crystal, system, functional, remark, result
H2 adsorbed on Ir(211) precovered with 1.8 CH2CHCH2 per nm², 1.09 nm² cell, rev-vdW-DF2, it may split as it lands, net Bader charge of the adsorbate -0.02 e; adsorption-induced work function change 0.00 eV; wavenumber of the stiffest harmonic adsorbate mode 4231 1/cm
"SiH2Cl/NiSi2(111) (Si termination, CO precoverage 7.8 nm⁻²)", 1.15 nm² surface supercell, rev-vdW-DF2, the surface itself rearranges; the layer rearranges into a lower form than its reference; the layer has a lower arrangement that the search missed; the layer is metastable, net Bader charge of the adsorbate 0.01 e; adsorption-induced work function change 0.03 eV; wavenumber of the stiffest harmonic adsorbate mode 2174 1/cm
CH3 on Si-terminated tetragonal MoSi2(112) with 5.6 preadsorbed I atoms per nm², 1.24 nm² surface supercell, rev-vdW-DF2, the surface itself rearranges; the search may have missed a lower arrangement of the layer, net Bader charge of the adsorbate -0.65 e; adsorption-induced work function change -0.16 eV; wavenumber of the stiffest harmonic adsorbate mode 3047 1/cm
Mo(PhEt)2 adsorbed on Mo(321) precovered with 9.0 NH per nm², "1.67 nm² cell, PhEt: ethylbenzene", rev-vdW-DF2, the search may have missed a lower arrangement of the layer, net Bader charge of the adsorbate -0.01 e; adsorption-induced work function change -0.16 eV; wavenumber of the stiffest harmonic adsorbate mode 3076 1/cm
CHCHCCHCHC adsorbed on Rh(100), -, rev-vdW-DF2, -, net Bader charge of the adsorbate -0.74 e; work function change upon adsorption at one adsorbate per 1.16 nm² -0.68 eV; wavenumber of the stiffest harmonic adsorbate mode 3057 1/cm
Ru(cymene)(chd) adsorbed on Ru(10-15) precovered with 5.9 NH per nm², "1.69 nm² cell, chd: 1,3-cyclohexadiene, cymene: p-cymene", rev-vdW-DF2, "the layer rearranges into a higher form than its reference, and a lower one may exist; an adsorbate's ring lies on the surface, and has nearly left its metal; an adsorbed state may be short-lived; the search may have missed a lower arrangement of the layer", net Bader charge of the adsorbate -0.81 e; adsorption-induced work function change -0.33 eV; wavenumber of the stiffest harmonic adsorbate mode 3056 1/cm
HfCp(NMe2)3 adsorbed on bare C54-TiSi2(001), "molecular adsorption, coverage 0.64 nm⁻²", r²SCAN+rVV10, "partly dissociated, with a bond stretched by over 18%; the thin slab distorts; the surface is metastable, as it has a lower form; at best metastable, as a reacted form is lower in r2SCAN+rVV10", net Bader charge of the adsorbate -0.74 e; work function change upon adsorption -0.59 eV
SiH2I2 adsorbed on Ni/Si-terminated NiSi(111) precovered with 1.9 (EtCp) per nm², 1.54 nm² cell, rev-vdW-DF2, -, net Bader charge of the adsorbate -0.30 e; adsorption-induced work function change 0.42 eV; wavenumber of the stiffest harmonic adsorbate mode 1980 1/cm
SiCl2 adsorbed on Co/Si-terminated CoSi(100) precovered with 10.2 O per nm², 1.17 nm² cell, rev-vdW-DF2, the surface itself rearranges; the layer rearranges into a lower form than its reference; may include a further rebuilding of the surface, net Bader charge of the adsorbate -0.07 e; adsorption-induced work function change -0.13 eV
CH3CH(CH3)NCCH3 adsorbed on Al/Cu-terminated η2-CuAl(001) (axes b < c < a), -, rev-vdW-DF2, -, net Bader charge of the adsorbate -0.93 e; work function change upon adsorption at one adsorbate per 1.23 nm² -0.69 eV; wavenumber of the stiffest harmonic adsorbate mode 3012 1/cm
Al(CH3)Cp adsorbed on Al/Ru-terminated RuAl(110), -, rev-vdW-DF2, "an adsorbate's ring lies on the surface, and has nearly left its metal; some starts fell apart, so it may be short-lived", net Bader charge of the adsorbate 0.11 e; work function change upon adsorption at one adsorbate per 1.01 nm² -0.48 eV; wavenumber of the stiffest harmonic adsorbate mode 3085 1/cm